With DFT-PBEsol, we obtain for L12 TiCo3 (+0.75% [111] uniaxial strain) an average vF of 2.299 10⁵ m/s, a maximum local spin moment of 0.986 Bohr magnetons, an E(ε) − E(0) of 0.483 meV/atom and a σ_uniaxial (tensile > 0) of 2.317 GPa.
Calculations on nickel chromium sulfide (NiCr2S4) (C2/m) with PET-OMat-S (machine-learned potential) yield a formation enthalpy of -0.6 eV/atom.
Calculations on gold bismuth sulfide (AuBiS) (P1) with PBEsol+SOC (remark: doubtful: it includes the strain energy of another functional's geometry) yield a formation enthalpy of 0.1 eV/atom.
With MACE-MPA-0 (machine-learned potential), we obtain for Pt2PdNi3 intermetallic (P2/m) a bulk modulus B of 208 GPa.
With BEEF-vdW, we obtain for SiGe (P3m1) a V/N of 22 Å³/atom.
Calculations on zinc silicate-II with DFT-PBEsol yield a formation enthalpy of -2.0 eV/atom. When Zn2SiO4 (phenakite type, R-3) is measured, the formation enthalpy is -2.4235 eV/atom.
Calculations on Sc4Sb2GeP (P-3m1) with DFT-r2SCAN yield a bulk modulus B of 79 GPa.
With DFT-PBEsol, we obtain for Au4Cu3In intermetallic (I4/mmm) (+0.8% [100] uniaxial strain) (remark: doubtful) an E(ε) − E(0) of 0.167 meV/atom.
Calculations on CaB6 (Pm-3m) with DFT (LDA) yield a vL (polycrystal) of 10.45 km s⁻¹, a polycrystalline shear wave velocity of 5.864 km s⁻¹ and a Debye temperature (elastic) of 908.9 K. Experiment gives it a Debye temperature of 1085 K.
Calculations on cesium aluminum telluride (CsAlTe2) (C2/c) with SevenNet-l3i5 (machine-learned potential) yield a V/N of 44 Å³/atom.
Calculations on NdCuIn3 intermetallic (I4mm) with DFT-PBEsol yield a unit-cell parameter a of 4.477 Å, a c of 11.47 Å, a mass density of 7.977 g/cm³ and a mean distance to the closest neighbouring atom of 2.703 Å.
Calculations on GdLu5N6 (C2/m) with DFT-PBEsol yield a modulus of rigidity (Hill average) of 144.2 GPa, a Young's modulus (Voigt–Reuss–Hill average) of 341.0 GPa, a maximum local spin moment of 6.853 Bohr magnetons, a Poisson's ratio (Hill) of 0.182, a vL (polycrystal) of 5.657 km s⁻¹ and a polycrystalline shear wave velocity of 3.527 km s⁻¹.